DFT results

Formula & Symmetry & System & Method & Remark & Result \\
\hline
BiAgCl$_4$ & - & sheet & r2SCAN & doubtful & direction-averaged hole mass m$_h$ (harmonic mean) 1.460 m_e \\
Zr3Ge2SiN8 & Pm & - & r2SCAN & doubtful & direction-averaged hole mass m$_h$ (harmonic mean) 1.465 m_e \\
Ta$_2$Zn$_4$O$_9$ & P$\bar{3}$c1, #165 & (10$\bar{1}$0) in-plane biaxial strain of +3%, no out-of-plane cell relaxation & LDA & doubtful & direction-averaged hole mass m$_h$ (harmonic mean) 1.512 m_e; elastic strain energy 21.93 meV/atom \\
Ga5PAs4 & R3m & +1% biaxial strain in the (0001) plane & PBE+D3(BJ) & - & direction-averaged hole mass m$_h$ (harmonic mean) 0.095 m_e \\